DFT results

* PtZnGe (space group F-43m): DFT-r2SCAN ΔHf -0.4 eV/atom
* boron monoselenide (space group R3̄m): DFT-r2SCAN mass per unit volume 4.35 g/cc, ΔE vs. competing phases 16 meV per atom, cohesive energy per atom 4.58 eV/atom
* NaCa₈Mn₁₅Sb₁₆ (space group Cm): r2SCAN+rVV10 elastic shear modulus 24 GPa, modulus of elasticity 61 GPa
* SmZn₂Ga₂ (space group I4/mmm): DFT-r2SCAN (remark: 4f moments left out) total magnetic moment per atom 0.0 Bohr magnetons per atom
* Pd₃Te₂ (space group Cmcm): DFT-r2SCAN (remark: with most of the surface rearranged) elongation ratio of the Wulff shape 1.12, flatness of the equilibrium crystal habit 1.251, dominant facet family's share of the equilibrium crystal shape (ECS) area 18 %, area-averaged γ of the equilibrium crystal shape (ECS) 0.59 J/m^2, E_form (5 nm NP) -0.243 eV/atom, equilibrium morphology sphericity 0.94
* Ti4SnSi7 (space group P-1): DFT-r2SCAN volume 15 Å³/atom
* MoGe2 (space group P6222), no spin: DFT-r2SCAN K0 177 GPa
* NaTh4Se5 (space group I4/mmm): DFT-r2SCAN computed energy gap 0.0 eV
* ScTaN₂(112̄0) surface (space group P6₃/mmc): DFT-r2SCAN molecular H₂O adsorption energy (DFT, r2SCAN) -1.20 eV
* LaPtGa (space group Pnma): DFT-r2SCAN total magnetic moment per atom 0.0 Bohr magnetons per atom
* CdGeSbAs (space group Cc): the study of doping limits (r2SCAN+rVV10, against HSE06's band edges) CBM energy minus n-type Fermi-level pinning energy -0.38 eV, Fermi-level limit for hole doping, measured upward from the top of the valence band -0.36 eV
* ZrTaBe₄ (space group P6/mmm): DFT-r2SCAN volume 12 Å³/atom
* Sc2GeO5 (space group C2/c): DFT-r2SCAN mass per unit volume 4.58 g/cc, ΔE vs. competing phases 59 meV per atom, cohesive energy per atom 6.33 eV/atom
* YSc₃O₆ (space group P2₁/m): G0W0 with spin-orbit coupling computed energy gap 4.9 eV
* HgCd₃O₄ (space group Pmn2₁): DFT-r2SCAN (remark: the crystal is unstable) O₂ release energy 0.00 eV per molecule
* BaGa2Sb2 (space group Pnma), (301) surface: r2SCAN+rVV10 surface energy γ 0.7 J/m^2
* Mg2NiScPO3 (space group P4/nmm): DFT-r2SCAN total magnetic moment per atom 0.0 Bohr magnetons per atom
* Rb₄BiAsI₁₀O₃₀ (space group C2): r2SCANh computed direct band gap 4.22 eV, computed band gap in the presence of spin-orbit coupling 4.00 eV, mass per unit volume 4.89 g/cc, ΔE vs. competing phases 27 meV per atom
* HgIBr (space group Cmc21): r2SCAN+rVV10 ΔHf -0.4 eV/atom
* Hf4TiC5 (space group I4/m), (310) surface: DFT-r2SCAN electron work function 4.2 eV
* Ag₁₆Zn₈CrSn₇Te₈S₂₄ (space group Cm): r2SCAN+rVV10 ΔHf -0.4 eV/atom
* La5InSe4 (space group I4/m), (100) surface: r2SCAN+rVV10 surface energy γ 0.9 J/m^2
* Li₅ICl₄(101̄7) surface (space group R3̄m): DFT-r2SCAN surface energy γ 0.1 J/m^2
* Zr8O3N2 (space group C2/m): DFT-r2SCAN ΔHf -1.9 eV/atom